- gaseous GeH2(NMe2)2, name: bis(dimethylamino)germane: G0W0@ωB97X-D3(BJ)//ωB97X-D3(BJ) BE of occupied level 13 (levels counted from the highest, degeneracies grouped) 20.0 eV
- gaseous IrCp(PF3), name: (cyclopentadienyl)(trifluorophosphine)iridium: G0W0@ωB97X-D3(BJ)//ωB97X-D3(BJ) (remark: not checked against measurements; a ground state's spin is unsure) BE of occupied level 13 (levels counted from the highest, degeneracies grouped) 13.2 eV, BE of occupied level 14 (levels counted from the highest, degeneracies grouped) 13.7 eV, BE of occupied level 15 (levels counted from the highest, degeneracies grouped) 14.5 eV, BE of occupied level 16 (levels counted from the highest, degeneracies grouped) 14.7 eV, BE of occupied level 17 (levels counted from the highest, degeneracies grouped) 14.8 eV, BE of occupied level 18 (levels counted from the highest, degeneracies grouped) 15.3 eV
- gaseous HiPr-amd, name: N,N'-diisopropylacetamidine: G0W0@ωB97X-D3(BJ)//ωB97X-D3(BJ) BE of occupied level 13 (levels counted from the highest, degeneracies grouped) 15.3 eV, BE of occupied level 14 (levels counted from the highest, degeneracies grouped) 16.2 eV, BE of occupied level 15 (levels counted from the highest, degeneracies grouped) 16.6 eV, BE of occupied level 16 (levels counted from the highest, degeneracies grouped) 17.8 eV, BE of occupied level 17 (levels counted from the highest, degeneracies grouped) 19.6 eV, BE of occupied level 18 (levels counted from the highest, degeneracies grouped) 19.9 eV
- gaseous Ru(CO)(PF3), name: carbonyl(trifluorophosphine)ruthenium: G0W0@ωB97X-D3(BJ)//ωB97X-D3(BJ) (remark: not checked against measurements; a ground state's spin is unsure) BE of occupied level 13 (levels counted from the highest, degeneracies grouped) 33.9 eV, BE of occupied level 14 (levels counted from the highest, degeneracies grouped) 37.8 eV, BE of occupied level 15 (levels counted from the highest, degeneracies grouped) 39.3 eV
- gaseous SnH(NMe2)2, name: bis(dimethylamido)hydridotin: G0W0@ωB97X-D3(BJ)//ωB97X-D3(BJ) (remark: not checked against measurements) BE of occupied level 13 (levels counted from the highest, degeneracies grouped) 14.9 eV, BE of occupied level 14 (levels counted from the highest, degeneracies grouped) 15.2 eV, BE of occupied level 15 (levels counted from the highest, degeneracies grouped) 15.6 eV, BE of occupied level 16 (levels counted from the highest, degeneracies grouped) 16.7 eV, BE of occupied level 17 (levels counted from the highest, degeneracies grouped) 19.8 eV, BE of occupied level 18 (levels counted from the highest, degeneracies grouped) 20.1 eV
- gaseous cyclohexanone: G0W0@ωB97X-D3(BJ)//ωB97X-D3(BJ) BE of occupied level 13 (levels counted from the highest, degeneracies grouped) 18.0 eV, BE of occupied level 14 (levels counted from the highest, degeneracies grouped) 19.8 eV